Calculated properties

Compound	Space group	System	Theory	Remark	Result
substrate-free HfO2 film with a thickness of 8 cation layers, cut parallel to the (101) plane of the polar Pca21 crystal	-	polar axis: c, adsorbed H2O: 1 per face, cell area: 36 Å²	r2SCAN+rVV10	not checked against measurements; includes the effect of the field from its faces' net charge; it may have no barrier to the lower form; only metastable	surface excess stress per side of the slab, parallel to the 5.01 Å cell axis (negative if compressive) -2.90 N/m; excess stress per surface transverse to the 5.01 Å cell edge (positive values tensile) 1.79 N/m; magnitude of the excess shear stress per face along the 5.01 Å cell edge 0.66 N/m
a single Au adatom on Ta(110)	-	-	r2SCAN+rVV10	this method missed its lab check on metal adatoms	adatom adsorption energy, E_ads = E(slab+atom) − E(slab) − E(atom) -4.784 eV
amorphous SiO2 bearing 4.1 OH groups per square nanometer	-	Hf atom (in H2HfO2; bonded to 2 O, and to 3 O of the surface) of the adsorbed product of the step O-H* + O-Hf(OH)3* → (O)2Hf(OH)2* + H2O (earlier: HfCl4 binds at O-H and loses Cl as HCl, then H2O replaces the grafted group's Cl with OH, releasing HCl (three times)), θ = 0.69 nm⁻²	r2SCAN ΔSCF on r2SCAN+rVV10 geometries	not checked against measurements; one small patch, and a learned potential made the glass; the surface is metastable, as it has a lower form; the product may have lower forms; less sure for a transition metal in a compound	shift in Hf 4f7/2 core ionisation energy relative to hafnium attached to 4 Cl in HfCl4 gas -1.18 eV; initial-state component of the Hf 4f7/2 binding energy shift with respect to Hf coordinated by 4 Cl atoms in gaseous HfCl4 -1.06 eV; final-state contribution to the Hf 4f7/2 core-level shift relative to Hf bonded to 4 Cl in gas-phase HfCl4 -0.12 eV
Ca2Pd2Cd	Immm	structure optimized with r2SCAN, axes chosen so that c > b > a	r²SCAN	-	average Fermi velocity 7.76 ×10⁵ m/s
wz-GaN with a cation-site La concentration of 33.3%	-	(0001) film, equibiaxial strain 0%, one SQS realization, cell contents Ga32La16N48	r2SCAN+rVV10	not checked against measurements	static dielectric constant perpendicular to c at fixed strain 17.58; static dielectric constant parallel to c at constant strain, ε∥^S 19.72
amorphous indium gallium zinc oxide with an atomic ratio of In:Ga:Zn = 5:1:3	-	In atom (bonded to 5 O and 1 H; to 5 O without the defect; 1.90 Å from the defect) at interstitial H (charge -1; as H on metal; nearest metals Zn at 1.7 Å, In at 1.9 Å, In at 2.9 Å, Zn at 3.1 Å and In at 3.5 Å)	HSE06 on r2SCAN geometries	such values missed their lab check, which had only other elements; a learned potential made the glass; usually not the lowest form at this charge; includes a lasting rearrangement of the glass	QCC C_Q for In-115 218 MHz
Al(CH3)F2(ads) on Ru(0001)	-	-	rev-vdW-DF2	some starts fell apart, so it may be short-lived	change in zero-point vibrational energy (ZPVE) upon adsorption 0.01 eV; total net Bader charge summed over the adsorbate atoms -0.05 e; ΔΦ upon adsorption (1 adsorbate per 1.02 nm²) 0.03 eV; upper end of the adsorbate's harmonic vibrational spectrum 3028 cm^-1
Si3N4 on Si(001)	-	Si atom (bonded to 4 N at 1.72 to 1.78 Å; 3.5 Å from the defect's centre; 3.5 Å into the amorphous Si3N4 from the interface) at interstitial H (charge -1; 1.1 Å into the amorphous Si3N4 from the interface) in a stack	HSE06 ΔSCF	atoms' shifts narrowly missed their lab check; one small model of the interface; the frozen core made Si's shifts 12% too large in test molecules; includes this model's interface dipole	binding-energy shift of the Si 2p photoemission line from its mean position in the defect-free Si interior 2.32 eV
HCHO(ads) on Co(0001)	-	-	detailed balance with unit sticking on r2SCAN+rVV10//rev-vdW-DF2	the same calculation in rev-vdW-DF2 missed its lab check on binding energies	log₁₀ of the desorption rate coefficient in s⁻¹ at 200 °C 3.2; log₁₀ of the desorption rate coefficient in s⁻¹ at 300 °C 5.6; log₁₀ of the desorption rate coefficient in s⁻¹ at 400 °C 7.3
amorphous indium gallium zinc oxide with an atomic ratio of In:Ga:Zn = 2:1:1	-	Ga atom (bonded to 5 O at 1.84 to 2.21 Å), undefected host, quenched structure no. 3	LAK on r2SCAN geometries	such values missed their lab check; a learned potential made the glass	⁷¹Ga quadrupole coupling constant (C_Q) -18.9 MHz
ZnO (zinc(II) oxide)	-	oxygen divacancy (V_O–V_O), total spin moment of 0 μB in the +2 charge state and 1 μB in the +1 charge state	HSE06 + one-dimensional multiphonon theory	one charge is never the lowest (negative U); such values missed their lab check badly, and real capture can be far faster	σp (direct multiphonon, 300 K, q = +1) 8.6e-22 cm²; σp (direct multiphonon, 150 K, q = +1) 8.5e-24 cm²; σp (direct multiphonon, 450 K, q = +1) 9.9e-21 cm²; hole capture coefficient Cp at 300 K by direct multiphonon capture, initial charge state +1 7.7e-15 cm³/s; thermal activation energy of σp near 300 K, hole capture by the defect in charge state +1 0.17 eV
SiC	P63mc	4H polytype, in shear on (10-10) along [0001], other stresses relaxed	RPBE	-	true shear stress τ at γ = 21% 28.9 GPa; true shear stress τ at γ = 24.5% 31.7 GPa; true shear stress τ at γ = 28% 33.4 GPa; true shear stress τ at γ = 29.8% 33.5 GPa
CuAl2 (copper dialuminide)	I4/mcm	Al on Cu's site paired with interstitial Cu, energetically most favorable configuration among those sampled	r²SCAN	-	defect relaxation volume (96-site supercell) 23.7 Å³
β-Si3N4(0001) surface with 6.0 NH2 and 6.0 NH groups per nm²	-	Al atom (in AlCl2H5HfN3; bonded to 2 N and 2 Cl) of the adsorbed product of the step Hf-N-H* + AlCl3 → Hf-N-AlCl2* + HCl (earlier: HfCl4 binds at N-H and loses Cl as HCl, then NH3 replaces the grafted group's Cl with NH2, releasing HCl (three times)), θ = 0.67 nm⁻²	r2SCAN on r2SCAN+rVV10 geometries	the product may have lower forms	Q_Bader of Al (ground state) 2.39 e; Bader charge of Al with the core hole (hole charge included) 2.63 e; Bader electrons gained by the adsorbate upon core-hole creation (overestimates the charge transfer) 0.17
Ti(CH2)Cl3 adsorbate on (021)-oriented C49 TiSi2 terminated by its Si plane (lattice constants a < c < b)	-	-	r2SCAN+rVV10//rev-vdW-DF2	the same calculation in rev-vdW-DF2 missed its lab check	formation energy w.r.t. Ti(s) + CH4(g) + HCl(g) + H2(g) -4.41 eV
Al2O3 (amorphous, bare surface)	-	surface O atom (bonded to 2 Al; 0.9 Å below the surface's top heavy atom)	r2SCAN on r2SCAN+rVV10 geometries	one small patch, and a learned potential made the glass	Q_Bader of O (ground state) -1.62 e; Bader charge of O with the core hole (hole charge included) -0.88 e
TiSi (titanium monosilicide)	Pnma	Si vacancy (V_Si)	PBEsol + dilute-defect thermodynamics	the same calculation in r2SCAN missed its lab check on diffusion in compounds	E_f^eff (300 °C, stoichiometric) 2.38 eV; apparent defect formation energy at 300 °C, 0.2 at.% excess Si 4.07 eV; apparent defect formation energy at 300 °C, 0.2 at.% excess Ti 0.72 eV
initially uncovered monoclinic-phase ZrO2 (-111) facet following adsorption of 10.5 HF per square nanometre	-	1.33 nm^2 surface supercell	HSE06//r2SCAN+rVV10	a rebuilt layer, which a real surface needn't reach	vacuum level offset between the modified and unmodified surfaces (modified minus unmodified), referenced to the bulk-like region of the slab 0.27 eV
Ni2Al3	P-3m1	interstitial W (W_i)	r2SCAN + defect scattering theory	not checked against measurements	average residual resistivity per at.% over crystal directions, dilute limit 48.0 μΩ cm per at.%; a-axis residual resistivity per atomic percent in the dilute limit 34.7 μΩ cm per at.%; dilute-limit defect resistivity per at.% for current along c 74.6 μΩ cm per at.%
amorphous indium gallium zinc oxide with an atomic ratio of In:Ga:Zn = 4:1:1	-	Zn atom (bonded to 4 O; 3.31 Å from the defect) at interstitial H (charge -1; as a hydroxyl; nearest metals Zn at 2.3 Å, In at 2.5 Å, In at 2.6 Å, In at 2.6 Å and In at 2.8 Å)	LAK on r2SCAN geometries	such values missed their lab check; a learned potential made the glass; it may ionize in a larger cell; metals trap two of the electrons, and in HSE06 such forms are almost never as stable as charge +1	C_Q (e²qQ/h) of ⁶⁷Zn 18.0 MHz
Si(100)-2×1 fully covered by H-Si-Si-H dimers	-	recoil ejection of SiH from the surface, kick 25° from the outward normal at a random open azimuth to the group SiH as a whole, which has 3 Si-Si bonds to the surface and whose Si lies 1.39 Å below the highest atom, 1.18 nm² cell at 0 K	r2SCAN+rVV10 on r2SCAN geometries	the same calculation in r2SCAN missed its lab check on differences between elements' cohesive energies	neutral SiH removal energy at frozen geometry 7.25 eV
amorphous InGaZnO4 (cooled at 3 K/ps)	-	O atom (bonded to 2 In and 1 Ga; to 1 In, 1 Ga and 1 Zn without the defect; 3.06 Å from the defect) at an O vacancy holding two H (charge +2; as one H on metal and a hydroxyl; the missing O was bonded to 2 In and 1 Zn; nearest metals In at 2.1 Å, Zn at 2.1 Å, In at 2.2 Å, Ga at 2.9 Å and Zn at 3.4 Å)	r²SCAN	not checked against measurements; a learned potential made the glass; without the cell's charged background, about 0.2 eV higher per unit of positive charge; with the core hole its sign may differ	O 1s binding energy shift without final-state effects, relative to the O average in the defect-free film 0.28 eV; O 1s BE shift (initial state only, same atom, defective minus pristine) 0.38 eV
Ir (iridium)	Fm-3m	free-standing 0.67 nm thick (111) film, 3-atomic-layer-thick film	RPBE on rescaled r2SCAN geometries	this method missed its lab check on elements' work functions	work function Φ 5.23 eV
gaseous NbBr5	-	10 Pa in 100 Pa of N2	unimolecular rate theory on r2SCAN-D4//PBE0-D3(BJ)	the same calculation in ωB97M-V missed its lab check on main-group rates	upper bound on the total one-step unimolecular decomposition rate constant, as log10(k/s⁻¹), at 100 °C -14.9; upper bound on the total one-step unimolecular decomposition rate constant, as log10(k/s⁻¹), at 200 °C -8.3; upper bound on the total one-step unimolecular decomposition rate constant, as log10(k/s⁻¹), at 300 °C -4.1; upper bound on the total one-step unimolecular decomposition rate constant, as log10(k/s⁻¹), at 400 °C -1.5; temperature for an upper-limit total one-step unimolecular decomposition rate of 0.01 s⁻¹ 375 °C
a shorted capacitor of wurtzite AlN (0001) between N-ended TiN(111) electrodes	-	8 cation planes thick, rock-salt TiN strained to fit the film, abrupt single-domain model, planes counted from the interface that the polarization points away from	r2SCAN+rVV10	not checked against measurements; an electrode reconstructed	mean net Bader charge on the cations of cation layer 7 2.40 e; mean net Bader charge on the cations of cation layer 8 2.40 e
Zn adatom on a free-standing 1T-HfS2 monolayer containing a single top-layer S vacancy	-	-	rev-vdW-DF2 on r2SCAN+rVV10 geometries	the same calculation in r2SCAN+rVV10 missed its lab check	adsorption energy at the most stable site, relative to the isolated atom (positive = bound) 0.94 eV; energy of the transition state for crossing the sheet, with the free atom as zero 1.14 eV; relative energy of the deepest site (zero: adatom on pristine sheet) -0.79 eV; energy of the penetration transition state referenced to the adatom on the pristine sheet 1.29 eV
HfF4(100) with one added HfF4 unit	-	reaction Hf* + 4 F* + 4 SiCl4(g) → HfCl4(g) + 4 SiFCl3(g) at the added Hf atom (originally bonded to 6 F), 1.52 nm² cell	HSE06-D3(BJ)//r2SCAN+rVV10	r2SCAN+rVV10 missed its lab check on which materials etch	overall reaction energy, normalised to the number of atoms removed 0.45 eV
rock salt Al0.67Sc0.33N with Ti on 6.25% of the cation sites and compensating vacancies on 2.08% of the cation sites	-	stress-free, one quasi-random Al28Sc16Ti3N48 cell	r2SCAN+rVV10	-	effective coordination number around N 5.6; mean bond length at N sites 2.095 angstrom
gaseous tetraisopropoxohafnium (Hf(OiPr)4)	-	Hf atom (bonded to 4 O), isolated molecular species	r2SCAN+rVV10	-	Hf-O bond distance 1.92 angstrom
gas-phase reaction Ni(CO)3(NH3) → Ni(CO)2(NH3) + CO	-	-	a collision-limit estimate on ωB97M-V//PBE0-D3(BJ)	not checked against measurements; unsure, as CCSD(T) disagrees	maximum possible log10 k∞ at 200 °C, k∞ in s⁻¹ 8.4; maximum possible log10 k∞ at 300 °C, k∞ in s⁻¹ 10.2; maximum possible log10 k∞ at 400 °C, k∞ in s⁻¹ 11.4
gas-phase reaction Hf(NMe2)2 → Hf(NMe2) + NMe2	-	-	ωB97M(2)//PBE0-D3(BJ)	not checked against measurements	DH_298 (bond dissociation enthalpy) 402.4 kJ mol⁻¹
gas-phase dissociation Ti(CF3)(OMe)3⁻ → Ti(CF3)(OMe)2 + OCH3⁻	-	-	ωB97M-V//ωB97X-D3(BJ)	not checked against measurements	ΔE_diss(0 K) 3.70 eV